* CdAg2SiS4 (space group I-42m), Cr substitutional on Ag (Cr_Ag): the study of a defect (r²SCAN, along one configuration coordinate) defect emission linewidth (FWHM) at room temperature 0.28 eV, Huang–Rhys parameter S of the defect center 6.0
* V2Mg3O8 (space group Cmce), Rh substitutional on vanadium (Rh_V): the study of a defect (r²SCAN, along one configuration coordinate) defect emission linewidth (FWHM) at room temperature 0.61 eV, Huang–Rhys parameter S of the defect center 9.7
* Ti2Zr3Pb5O15 (space group Cm), Co substitutional on Ti (Co_Ti): the study of a defect (r²SCAN, along one configuration coordinate) defect emission linewidth (FWHM) at room temperature 0.56 eV, Huang–Rhys parameter S of the defect center 12.9
* MgB9N (space group R-3m), Cu on Mg's site: the study of a defect (r²SCAN, along one configuration coordinate) defect emission linewidth (FWHM) at room temperature 0.35 eV, Huang–Rhys parameter S of the defect center 5.4